DFT results

| Compound | Space group | Case | Functional | Result | experimental value |
|---|---|---|---|---|---|
| FrCs2Ag3Sb2 | R-3m | - | PET-MAD-S 1.6 (machine-learned potential) | C44 8.07 GPa; ν (Hill average) 0.340; vL (polycrystal) 2.078 km/s; polycrystalline transverse sound velocity 1.024 km/s; Debye temperature from elastic wave velocities 101.9 K | - |
| C7H6N4Te3 | P-1 | - | AK13 | direction-averaged hole mass mh (harmonic mean) 2.426 m₀ | - |
| W2B3 | Imm2 | biaxially strained by +1% in the (100) plane | DFT (r2SCAN) | longest W–X distance (X = first-shell neighbor) 2.430 Å; strain component in the direction normal to (100) -0.525 % | - |
| FeSbO4 | I41md | biaxially strained by +1.2% in the (001) plane | hybrid DFT (HSE06) | unit cell dimension a 6.622 Å; cell parameter along the c axis 6.114 Å; density 5.985 g/cc; avg. NN distance rNN 1.970 Å; shortest Fe nearest-neighbour distance 1.980 Å; longest Fe–X distance (X = first-shell neighbor) 2.071 Å | unstrained FeSbO4 (rutile, P42/mnm): density = 6 g/cm³ (powder) |
| AgCdInSe3 | Cc | - | DFT (r2SCAN) | atomic volume 28.4 A^3/atom | - |
| MnRh5Cu2 | I4/mmm | - | PET-OMat-S (machine-learned potential) | C44 134.5 GPa; ν (Hill average) 0.271; vL (polycrystal) 5.205 km/s; polycrystalline transverse sound velocity 2.919 km/s; Debye temperature from elastic wave velocities 407.6 K | - |
| MoCo7 | P-6m2 | - | PET-OMat-S (machine-learned potential) | formation energy from the elements 0.04 eV/atom | - |
| Ta3FePd | Cmme | - | MACE-MPA-0 (machine-learned potential) | frequency of the lowest Γ-point optical mode (negative values denote imaginary frequencies) 45.87 cm-1 | - |
| BaAgNiAl5 | C2/m | uniaxial strain ε = -1.5% along [010] | DFT (LDA) | theoretical band gap Eg 0.00 eV | - |
| TaPt2Ni | I-4m2 | - | EAM (force field) | frequency of the lowest Γ-point optical mode (negative values denote imaginary frequencies) 97.32 cm-1 | - |
| CsRbNiC2 | P-6m2 | - | MACE-MPA-0 (machine-learned potential) | bulk modulus B0 28 GPa | - |
| HgCdSeTe | P3m1 | uniaxial strain ε = +2.4% along [1-100] | DFT (PBEsol) | theoretical band gap Eg 0.00 eV | - |